DFT results

| compound | case | theory | remark | result |
|---|---|---|---|---|
| amorphous InGaZnO4 of low density (5.24 g/cm³) | Zn atom (with a share of the trapped electrons; neighbours O at 1.94 and 1.99 Å; nearest metal Ga at 2.46 Å; 3.83 Å from the defect) at interstitial H (charge -1; as a hydroxyl; nearest metals Zn at 2.7 Å, In at 2.7 Å, Ga at 3.0 Å, Ga at 3.1 Å and In at 3.2 Å) | r2SCAN meta-GGA | a learned potential made the glass; metals trap two of the electrons, and in HSE06 such forms are almost never as stable as charge +1; includes a lasting rearrangement of the glass | s-electron gain inside the atomic sphere vs. the same atom with no defect 0.06 |
| α-quartz SiO2 | Ir-for-Si substitution (Ir_Si) | DD-RSH-CAM | - | d_min(Ir–O), q = +2 1.75 Å; off-center displacement of Ir (charge state +2) 0.05 Å; d_min(Ir–O), q = +1 1.76 Å; off-center displacement of Ir (charge state +1) 0.20 Å; d_min(Ir–O), q = 0 1.86 Å; off-center displacement of Ir (charge state 0) 0.00 Å |